DFT results

Nb-for-Ga substitution at the (10-10) 180° domain wall of wurtzite-structure GaN, the zigzag inversion boundary IDB*, charge +2, one defect per 99 Å² of wall by r2SCAN+rVV10 -> distance from Nb to its nearest bonded neighbor at the lowest-energy domain-wall site 1.93 Å, AIM charge of Nb (Bader partitioning) at its optimal site at the domain wall 2.40 e, minimum Nb bond length in the lower-energy domain 1.95 Å, net Bader charge of Nb in the lower-energy domain 2.39 e
Nb dopant on the Hf site at the 180° (100) domain wall in orthorhombic Pca2_1 HfO2, with the tetragonal pattern kept and the polar layers in register, charge +1, defect at (0, 0, 0) of the non-polar parent's cell, one defect per 51 Å² of wall by r2SCAN+rVV10 -> distance from Nb to its nearest bonded neighbor at the lowest-energy domain-wall site 1.90 Å, AIM charge of Nb (Bader partitioning) at its optimal site at the domain wall 2.88 e, minimum Nb bond length in the lower-energy domain 1.90 Å, net Bader charge of Nb in the lower-energy domain 2.89 e
Nb substituting for Ti at the head-to-tail 90° (101) domain wall in tetragonal PbTiO3, charge +1, defect at (0.5, 0.5, 0.5) of the non-polar parent's cell, one defect per 89 Å² of wall by r2SCAN+rVV10 -> distance from Nb to its nearest bonded neighbor at the lowest-energy domain-wall site 1.86 Å, AIM charge of Nb (Bader partitioning) at its optimal site at the domain wall 2.83 e, minimum Nb bond length in the lower-energy domain 1.83 Å, net Bader charge of Nb in the lower-energy domain 2.82 e